DFT results

According to r2SCAN+D3(BJ), Cd6SSe5 (P3m1, No. 156) has an enthalpy of formation of -0.8 eV/atom. According to rev-vdW-DF2, TiCu2Ga (P63/mmc) has an enthalpy of formation of -0.2 eV/atom. According to HSE06 hybrid DFT, Li2CdSnTe4 (I-42m, No. 121) has an enthalpy of formation of -0.7 eV/atom. At the DFT (PBEsol) level, Zn5SSe2Te2 (R3m, No. 160) shows an enthalpy of formation of -0.3 eV/atom. At the HSE06 hybrid DFT level, CsRhF6 (R-3, No. 148) shows an enthalpy of formation of -2.0 eV/atom. At the SevenNet-0 (machine-learned potential) level, MgGaAlSeSTe2 (P1, No. 1) shows an enthalpy of formation of -0.8 eV/atom. According to DFT (PBEsol), AgCu3Al2 (Cmmm, No. 65) has an enthalpy of formation of -0.1 eV/atom. According to DFT-LDA, CaLa2Cu (P4mm, No. 99) (remark: doubtful: it includes the strain energy of another functional's geometry) has an enthalpy of formation of 0.0 eV/atom. At the r2SCAN meta-GGA level, ZrMoS4 (Cm, No. 8) (remark: doubtful: it includes the strain energy of another functional's geometry) shows an enthalpy of formation of -1.2 eV/atom. According to DFT-LDA, TlGeP (P3m1, No. 156) has an enthalpy of formation of 0.1 eV/atom. At the vdW-DF2 level, ordered Mg0.8Zn0.2Se (R3m, No. 160) shows an enthalpy of formation of -1.3 eV/atom. According to optB88-vdW, W4SeS3Te4 (Pm, No. 6) has an enthalpy of formation of -0.4 eV/atom. At the PET-OMAD-S+D3(BJ) (machine-learned potential) level, Bi3GaSe6 (R3m) shows an enthalpy of formation of -0.4 eV/atom. According to r2SCAN meta-GGA, mercury tungstate (I4_1/a, No. 88) has an enthalpy of formation of -1.7 eV/atom. As measured, HgWO4 (C2/c) has a formation enthalpy of -937 kJ/mol (298 K). At the r2SCAN-L level, dinickel boride (C2/m, No. 12) (remark: doubtful: it includes the strain energy of another functional's geometry) shows an enthalpy of formation of -0.2 eV/atom. As measured, Ni2B (tetragonal, I4/mcm) has a formation enthalpy of -0.22 eV/atom (298 K). At the r2SCAN+rVV10 level, TaCo2In (Fm-3m, No. 225) shows an enthalpy of formation of -0.2 eV/atom.